According to r2SCAN+rVV10, SrZnSbF (space group P4/nmm) has a cell volume per atom of 21 Å³/atom.

At the r²SCAN level, Zn₂Ga₂O₅ (space group R3m) shows a ρ of 5.91 g/cm3, a ΔE vs. competing phases of 89 meV/atom and a cohesive energy of 4.34 eV/atom.

At the r2SCAN+rVV10 level, Cs₂PtZnBi₂ (space group P4̄m2) shows an enthalpy of formation of -0.3 eV/atom.

At the r2SCAN+rVV10 level, the (502) surface of LiGaSe₂ (space group P4₁2₁2) (remark: perhaps lowered by a distortion) shows a surface energy γ of 0.5 J/m2.

At the r²SCAN level, KCa₁₄B₅N₁₅ (space group P4/m) (remark: the magnetic order is undecided) shows a maximum on-site magnetic moment of 0.20 μB, a Js of 0.02 T, a spin polarization ratio at the Fermi energy (absolute value) of 75 % and a lowest energy among non-FM spin configurations, referenced to FM of 0.0 meV per magnetic atom.

According to r²SCAN, Hg₂CdZnS₄ (space group Pmm2) has a net magnetization of 0.0 Bohr magnetons per atom.

At the r²SCAN level, Sc₂ReSi₂ (space group Immm) shows an enthalpy of formation of -0.7 eV/atom.

According to HSE, CuMn₁₅Se₁₅I (space group Cm) has a net magnetization of 0.0 Bohr magnetons per atom.